DFT results

| Compound | Symmetry | Case | Functional | Remark | Result |
|---|---|---|---|---|---|
| Cu4RhTi | F-43m | neutral Rh vacancy defect, periodic cell with 24 atoms | r2SCAN | - | near-Fermi-level density of states (DOS, window half-width ≈ 0.4 eV) 0.584 states/eV per atom |
| Pd8MnV2 | C2/m | - | r2SCAN | - | near-Fermi-level density of states (DOS, window half-width ≈ 0.4 eV) 0.788 states/eV per atom; spin polarisation near the Fermi level 32.50 %; largest local magnetic moment (spin contribution) 4.312 μ_B |
| Ti2Sr2O5 | P4/mmm | neutral O vacancy defect (site 1 of 2), periodic cell with 36 atoms | SOGGA11 | - | near-Fermi-level density of states (DOS, window half-width ≈ 0.4 eV) 0.374 states/eV per atom |
| NdNi2B2C | I4/mmm | neutral Nd vacancy, 30-atom cell | PBEsol | - | near-Fermi-level density of states (DOS, window half-width ≈ 0.4 eV) 1.044 states/eV per atom; spin polarisation near the Fermi level 69.99 %; total spin moment m_s of the cell 12.58 μ_B; largest local magnetic moment (spin contribution) 2.887 μ_B |
| MoReS2Te2 | Cm | - | r2SCAN+D3(BJ) | - | near-Fermi-level density of states (DOS, window half-width ≈ 0.4 eV) 0.234 states/eV per atom |
| Cr3TaS8 | R-3m | neutral S vacancy defect (next to 3 Cr), periodic cell with 24 atoms | PBEsol | - | near-Fermi-level density of states (DOS, window half-width ≈ 0.4 eV) 0.467 states/eV per atom; spin polarisation near the Fermi level 46.43 %; total spin moment m_s of the cell 15.47 μ_B; largest local magnetic moment (spin contribution) 2.423 μ_B |
| C11b PdTi2 | - | Mg-on-Pd substitution, 1 out of 9 | r2SCAN | - | near-Fermi-level density of states (DOS, window half-width ≈ 0.4 eV) 0.725 states/eV per atom |
| InFeMn2N | P4/mmm | neutral In vacancy defect, periodic cell with 30 atoms | TM | - | near-Fermi-level density of states (DOS, window half-width ≈ 0.4 eV) 0.645 states/eV per atom; spin polarisation near the Fermi level -45.28 %; total spin moment m_s of the cell 51.59 μ_B; largest local magnetic moment (spin contribution) 3.334 μ_B |
| PtTe | R-3m | Sn-on-Pt substitution, 1 out of 14 | MS-PBEl | - | near-Fermi-level density of states (DOS, window half-width ≈ 0.4 eV) 0.450 states/eV per atom |
| Zn10Cu2La | P-1 | - | PBEsol | - | near-Fermi-level density of states (DOS, window half-width ≈ 0.4 eV) 0.336 states/eV per atom |
| CuIr3Hf4 | Pmm2 | - | r2SCAN+SOC | - | near-Fermi-level density of states (DOS, window half-width ≈ 0.4 eV) 0.564 states/eV per atom |
| NiY6Ge2 | P-62m | - | LAK | - | near-Fermi-level density of states (DOS, window half-width ≈ 0.4 eV) 1.161 states/eV per atom |
| Y2MgCa | P4mm | neutral Y vacancy defect (next to 4 Ca and 8 Y), periodic cell with 32 atoms | HSE06 | - | near-Fermi-level density of states (DOS, window half-width ≈ 0.4 eV) 1.079 states/eV per atom |
| Ni14FeSi | P4/mmm | neutral H interstitial, periodic cell with 32 atoms | r2SCAN | - | near-Fermi-level density of states (DOS, window half-width ≈ 0.4 eV) 0.946 states/eV per atom; spin polarisation near the Fermi level -62.97 %; total spin moment m_s of the cell 22.36 μ_B; largest local magnetic moment (spin contribution) 3.138 μ_B |
| Al2Mn | Fddd | Si-on-Al substitution, Si doping level: 25% | AM05+SOC | doubtful: the cells may differ in a second way, such as a distortion that only some of them made, so their differences needn't come from the stated change | near-Fermi-level density of states (DOS, window half-width ≈ 0.4 eV) 0.607 states/eV per atom; total spin moment m_s of the cell 2.538 μ_B; largest local magnetic moment (spin contribution) 1.506 μ_B; largest magnitude of the atomic orbital moment μ_L 0.021 μ_B |
| TaSi2 | P3_212 | Ag-on-Ta substitution, 1 out of 9 | vdW-DF3-opt2 | - | near-Fermi-level density of states (DOS, window half-width ≈ 0.4 eV) 0.311 states/eV per atom |
| Sc5Se4S | Immm | neutral Se vacancy defect (site 2 of 2), periodic cell with 30 atoms | r2SCAN | - | near-Fermi-level density of states (DOS, window half-width ≈ 0.4 eV) 0.614 states/eV per atom |
| TiPdZn2 | F-43m | neutral Ti vacancy, 32-atom cell | PBEsol | - | near-Fermi-level density of states (DOS, window half-width ≈ 0.4 eV) 0.575 states/eV per atom |
| AlLa2SrO | P4/mmm | neutral La self-interstitial, periodic cell with 30 atoms | r2SCAN+SOC | - | near-Fermi-level density of states (DOS, window half-width ≈ 0.4 eV) 0.583 states/eV per atom |
| Ti4Nb3C3N4 | I4mm | P substituting for N (next to 1 Nb and 5 Ti), 25% P | PBEsol | doubtful: the average over energy may be far from the value at the Fermi level itself, and can even change the other way | near-Fermi-level density of states (DOS, window half-width ≈ 0.4 eV) 0.410 states/eV per atom |
| InCu3Au4 | C2/m | neutral antisite Cu on the Au sublattice, periodic cell with 32 atoms | LDA | - | near-Fermi-level density of states (DOS, window half-width ≈ 0.4 eV) 0.301 states/eV per atom |
| Sn2ReMoS8 | P-6m2 | W-on-Mo substitution, 1 out of 4 | r2SCAN+D3(BJ) | doubtful: the cells may differ in a second way, such as a distortion that only some of them made, so their differences needn't come from the stated change | near-Fermi-level density of states (DOS, window half-width ≈ 0.4 eV) 0.192 states/eV per atom |
| CoTa2 | I4/mcm | Sn-on-Co substitution, 1 out of 8 | LDA | - | near-Fermi-level density of states (DOS, window half-width ≈ 0.4 eV) 0.971 states/eV per atom |
| V-phase AlSc2Si2 | - | neutral B interstitial, periodic cell with 30 atoms | r2SCAN+rVV10 | - | near-Fermi-level density of states (DOS, window half-width ≈ 0.4 eV) 0.359 states/eV per atom |
| TaTi2Sb | P4_2/mmc | - | r2SCAN+SOC | - | near-Fermi-level density of states (DOS, window half-width ≈ 0.4 eV) 1.203 states/eV per atom |
| InZr3 | I4/mmm | Ta-on-Zr substitution (site 1 of 2), 1 out of 27 | HSE06 | - | near-Fermi-level density of states (DOS, window half-width ≈ 0.4 eV) 0.703 states/eV per atom |
| Mo2Nb2CN3 | P3m1 | vanadium-on-Nb substitution (site 2 of 2), V doping level: 25% | WC | - | near-Fermi-level density of states (DOS, window half-width ≈ 0.4 eV) 0.459 states/eV per atom |
| Sn5Ge7 | P-4m2 | - | vdW-DF3-opt1 | - | near-Fermi-level density of states (DOS, window half-width ≈ 0.4 eV) 0.115 states/eV per atom |
| Cu3Co2Hf3 | P31m | Ir-on-Co substitution, 1 out of 6 | HSE06 | - | near-Fermi-level density of states (DOS, window half-width ≈ 0.4 eV) 0.397 states/eV per atom |
| Al4Ti2Sc | I4/mmm | neutral H interstitial, periodic cell with 28 atoms | HSE06 | - | near-Fermi-level density of states (DOS, window half-width ≈ 0.4 eV) 0.578 states/eV per atom |
| AlInAg6 | R-3 | neutral In self-interstitial, periodic cell with 32 atoms | r2SCAN | - | near-Fermi-level density of states (DOS, window half-width ≈ 0.4 eV) 0.267 states/eV per atom |
| Ga4Pt4Ca3 | I-42m | Hg-on-Ga substitution, 1 out of 12 | PBEsol | - | near-Fermi-level density of states (DOS, window half-width ≈ 0.4 eV) 0.368 states/eV per atom |